DFT results

With LAK on r2SCAN geometries, we obtain for an O atom (bonded to 1 In, 1 Ga and 1 Zn; 3.62 Å from the defect) at an O vacancy holding two H (charge 0; as two H on metals; the missing O was bonded to 2 In, 1 Ga and 1 Zn; nearest metals Ga at 1.7 Å, Zn at 2.1 Å, In at 2.5 Å, In at 2.8 Å and Ga at 2.9 Å) in reduced-density amorphous InGaZnO4 (ρ = 5.53 g cm⁻³) (remark: such values missed their lab check; a learned potential made the glass) a ¹⁷O quadrupolar coupling constant C_Q of 5.64 MHz.